Calculated properties

rev-vdW-DF2 gives Te2Se (R3m) (-1.2% biaxial strain in the (0001) plane) (remark: without LO-TO splitting) a top optical phonon of 199 cm-1.